amorphous InGaZnO4 (cooled at 270 K/ps), O atom (bonded to 2 In and 1 Ga; 3.28 Å from the defect) at an O vacancy holding two H (charge 0; as two H on metals; the missing O was bonded to 2 Ga and 1 Zn; nearest metals Zn at 1.8 Å, Ga at 2.0 Å, Ga at 2.2 Å, In at 3.6 Å and Zn at 3.7 Å) | LAK on r2SCAN geometries (remark: such values missed their lab check; a learned potential made the glass; includes a lasting rearrangement of the glass) | quadrupole coupling C_Q of ¹⁷O: 3.70 MHz